Simulation summary

formula, space group, system, lab value, method, remark, result
La2NiCuGe2, P-6m2, -, -, LAK, -, formation energy from the elements -0.70 eV atom⁻¹
FeNi2Te4, C2/m, -, -, DFT-LDA, -, DOS within ~0.2 eV of E_F 0.824 states/eV per atom
Ga3AlN2SbP, Cm, -, -, PET-OMat-S (machine-learned potential), -, formation energy from the elements -0.12 eV atom⁻¹
AgSr2LaSe4, P2/m, -, -, HISS, -, m_e* 0.45 m_0
AlB2P2As, Imm2, -, -, r2SCAN meta-GGA, -, formation energy from the elements -0.25 eV atom⁻¹
VNiIrPt, Pmmm, -, -, MS-B86bl, -, magnetic moment per atom 0.27 μB/atom
SrAl2O4, C2, -, "SrAl2O4 (α, P21): formation enthalpy -3.463 eV/atom (298 K)", DFT (PBEsol), -, formation energy from the elements -3.07 eV atom⁻¹
B4AsN3, P-43m, -, -, r²SCAN+rVV10, -, volume 7.7 Å³ per atom
PtPd2In, P4/mmm, -, -, HSE06 hybrid DFT, -, volume 16.0 Å³ per atom
Hf2ZrRh6Ga3, Immm, -, -, r2SCAN meta-GGA, -, DOS within ~0.4 eV of E_F 0.283 states/eV per atom; highest Gamma-point phonon wavenumber of the calculated cell 224.5 cm-1; mixing energy relative to HfRh2Ga and ZrRh2Ga in the I4/mmm structure -0.123 meV per atom
TaO, P4/nmm, "+2.4% [001] uniaxial strain, lateral dimensions fixed", -, rSCAN, -, DOS within ~0.2 eV of E_F 0.655 states/eV per atom; mean carrier speed at the Fermi energy 3.809 10⁵ m/s
CsLi2SbBr6, R-3, -, -, SCAN0, -, computed energy gap 4.53 eV
Cd3PClI2, Pm, -, -, optB88-vdW, -, computed smallest direct gap 1.070 eV
stannite-type Cu2HgSiTe4, -, -, -, WC, without LO-TO splitting, highest optical phonon frequency at Γ 349 cm-1
HfNbFe, Imma, -, -, HSE06 hybrid DFT, -, θ_D from the mean sound velocity 340.7 K
AlB3As4, R3m, under 5 GPa, -, DFT (PBEsol), -, DOS within ~0.2 eV of E_F 0.119 states/eV per atom
orthorhombic PtSi, Pnma, +2% strain applied along the [001] axis, -, MACE-MPA-0 (machine-learned potential), without LO-TO splitting, highest optical phonon frequency at Γ 364 cm-1
ZnSiN2, I-42d, -, -, PET-MAD-S 1.6+D3(BJ) (machine-learned potential), -, "lowest q = 0 optical phonon frequency ν_opt (minus sign if imaginary) 187.9 cm-1; directionally averaged lattice thermal conductivity κ_L at 300 K 54.66 W m⁻¹ K⁻¹; κ_L (⊥ c, 300 K) 53.85 W m⁻¹ K⁻¹; lattice thermal conductivity κ_L along c at 300 K 56.28 W m⁻¹ K⁻¹; direction-averaged lattice contribution to the thermal conductivity at 300 K with every element isotopically pure 58.20 W m⁻¹ K⁻¹"
stannite Ag2CdGeSe4, I-42m, -, -, DFT-LDA, -, volume 25.0 Å³ per atom
Ga2AlPSb2, P3m1, -1% biaxial strain in the (10-10) plane, -, WC, -, DOS within ~0.2 eV of E_F 0.043 states/eV per atom
ZrCu2, Cmcm, -, -, LAK, -, computed energy gap 0.00 eV
AuAlS2, R-3m, "(0001) biaxial strain, ε = +1%", -, r2SCAN meta-GGA, -, computed smallest direct gap 2.502 eV
BaPdZn2, R-3m, -, -, PET-OMAD-S (machine-learned potential), -, lowest q = 0 optical phonon frequency ν_opt (minus sign if imaginary) 58.92 cm-1
NbVPt3Zn, I4/mmm, -, -, DFT (PBEsol), -, compression modulus 236 GPa